Calculated properties

Compound & Symmetry & Case & Functional & Remark & Result \\
\hline
Cu2GaS3 & Cc & - & r2SCAN meta-GGA & without scattering by electrons; metallic, and in good metals electrons carry most of the heat; the lattice part leaves out scattering by electrons, so may be too high & BTE-calculated LTC along the a axis at 300 K using r2SCAN 17.00 W/(m·K); b-axis κ$_l$ at T = 300 K obtained by solving the BTE with the r²SCAN functional 15.89 W/(m·K); lattice thermal conductivity along [001] at 300 K obtained by solving the BTE with r2SCAN force constants 18.26 W/(m·K); isotopically pure average lattice thermal conductivity at 300 K (r2SCAN, BTE) 17.07 W/(m·K); lattice thermal conductivity along the most conductive direction at 300 K (BTE, r2SCAN) 18.38 W/(m·K) \\
Ca3 Ga3 N5 & P-1, No. 2 & - & r2SCAN meta-GGA & - & formation energy from the elements -0.8 eV/atom \\
Sc2Mn3Al & C2 & (40-1) surface & r2SCAN meta-GGA & - & surface energy per unit area 1.6 J/m² \\
hexagonal GdInO$_3$ & - & - & r2SCAN meta-GGA & - & K$_0$ 154 GPa \\
α-Hf$_2$O(PO$_4$)$_2$ & - & - & r2SCAN+rVV10 & - & K$_0$ 90 GPa \\
chalcopyrite In$_{0.5}$Ga$_{0.5}$P & - & (102)-oriented surface & r2SCAN meta-GGA & - & surface energy per unit area 0.8 J/m² \\
Al2 Ba1 Zn3 & P6/mmm, No. 191 & - & r2SCAN+rVV10 & - & calculated band gap 0.0 eV \\
Cu5 Fe1 Sc6 & Immm, No. 71 & - & r2SCAN meta-GGA & - & shear modulus G 37 GPa; Young modulus 99 GPa \\
TaW5 & Cmmm & (110) surface & r2SCAN meta-GGA & - & surface energy per unit area 3.8 J/m² \\
Ga1 La5 Te4 & I4/m, No. 87 & - & r2SCAN+rVV10 & - & formation energy from the elements -1.6 eV/atom \\
Al1 Cu4 La1 & Cmmm, No. 65 & - & r2SCAN meta-GGA & - & shear modulus G 44 GPa; Young modulus 115 GPa \\
Tm2MoO6 & C2/c & - & HSE06 hybrid DFT & 4f levels left out & calculated band gap 3.5 eV \\
Ge1 In2 Te1 & I-42d, No. 122 & - & r2SCAN meta-GGA & - & ion-clamped dielectric constant (r²SCAN) 14.20 \\
Bi1 Mn2 O6 & P-31m, No. 162 & - & Boltzmann equation in r2SCAN & - & coherence fraction κ$_C$/(κ$_P$ + κ$_C$) at 300 K from r2SCAN BTE calculations 3.00 %; mean phonon Γ/ω (r2SCAN, 300 K) 1.3 % \\
La3AsS6 & Cmc21 & (131) surface & r2SCAN+rVV10 & - & surface energy per unit area 0.6 J/m² \\
Zn3Mn3(AsO4)4 & P21/c & - & r2SCAN+U & - & formation energy from the elements -1.7 eV/atom \\
Ge7 Ru3 & Im-3m, No. 229 & - & r2SCAN meta-GGA & - & E$_p$,mid/E$_p$,max of the three principal plasma energies 1; total solar absorptance of a smooth, flat surface 48 %; visible light transmittance of a film 200 nm thick 0.00 %; Q$_{LSP}$ (−ε′/ε″) at 555 nm 0.00; reflectance (555 nm) 37 %; reflectance difference between polarizations at 555 nm 0 points \\
Heusler Pd$_2$ZrAl & Fm-3m, No. 225 & (110)-oriented surface & r2SCAN meta-GGA & - & WF 3.9 eV \\
Ba3Al3NbSi2O14 & P321 & - & r2SCAN meta-GGA & - & average sound velocity v$_m$ 3.83 km/s; maximum speed of sound in any direction 6.52 km/s; minimum sound velocity over all directions 3.22 km/s; polycrystalline acoustic impedance 28.1 MRayl; minimum lattice thermal conductivity at 300 K (Cahill model) 1.08 W/(m·K) \\
Ca1 Cu1 O6 Se2 & C2/c, No. 15 & - & r2SCAN+U & - & phonon mean free path at 50% cumulative lattice thermal conductivity at 300 K (BTE, r2SCAN+U) 14.1 nm; r2SCAN+U BTE 4ph share of heat-carrying phonon scattering at T = 300 K 7.9 % \\
ordered CdTe$_{0.2}$S$_{0.8}$ & I-4m2, No. 119 & - & phonons at Γ and the response to a field (r2SCAN) & - & ε$_s$ (AMSET input) 9.8; effective POP energy 32 meV \\
Cd2 S3 Zn1 & Cmc2$_1$, No. 36 & - & r2SCAN+rVV10 & - & total magnetic moment per atom 0.0 μB/atom \\
Ag2CdGeSe4 & Pna21 & - & HSE06 hybrid DFT & - & volume per atom 27 Å^3/atom \\
Bi1 Br1 Sb1 Se1 & R-3m, No. 166 & - & r2SCAN+rVV10 & - & formation energy from the elements -0.5 eV/atom \\
Ba1 C4 O4 & I4/mcm, No. 140 & - & HSE06 hybrid DFT & - & calculated band gap 4.2 eV \\
LaMg6Sn2 & P4/mmm & - & r2SCAN meta-GGA & - & shear modulus G 25 GPa; Young modulus 63 GPa \\
LiSnI3 & R-3 & (11-23) surface & r2SCAN meta-GGA & - & surface energy per unit area 0.1 J/m² \\
Pd1 Y1 Zn1 & Pnma, No. 62 & - & r2SCAN, from the optical spectrum & - & Drude plasma energy ħω_p 4.10 eV \\
pyrochlore Y$_2$Ge$_2$O$_7$ & - & - & strained cells' stresses (r2SCAN) & - & P-wave modulus (AMSET input) 381 GPa \\
N2 V3 & R-3c, No. 167 & (11-26)-oriented surface & r2SCAN meta-GGA & - & WF 3.8 eV \\
Ge3 Ir4 La2 Li1 & P-4m2, No. 115 & - & r2SCAN meta-GGA & - & formation energy from the elements -0.8 eV/atom \\
B2 Mo1 Ti1 & Amm2, No. 38 & - & DFT (PBEsol) & - & phonon-limited resistivity along the most conductive direction at 300 K 11.29 μΩ cm; resistivity anisotropy ρ$_{max}$/ρ$_{min}$ 1.56; phonon-limited electrical resistivity at 77 K from the Ziman formula 0.71 μΩ cm; temperature coefficient of the phonon-limited resistivity at 300 K 0.474 % per K; Drude transport lifetime τ$_{tr}$ at T = 300 K 35.1 fs; ħω_p (PBEsol) 3.28 eV \\